According to PBEsol ΔSCF on r2SCAN+rVV10 geometries, a surface Zn atom (bonded to 4 O; 1.2 Å below the adsorbate-free surface's top heavy atom; one of 2 alike) beside the adsorbed product of the step O-H* + O-InMe2* → (O)2InMe* + CH4 (earlier: InMe3 binds at O-H and loses Me as CH4) on hydroxylated (0001) surface of wurtzite ZnO with 5.6 bridging OH groups per nm² (coverage 0.92 × 10¹⁴ cm⁻²) (remark: its lab check passed, but had no case like this; the slab has an unscreened polarization field; the slab's own field lowers the top's lines by roughly 0.2 eV against the substrate's; the product may have lower forms) has a Zn 2p3/2 binding energy shift relative to the substrate peak of 0.37 eV.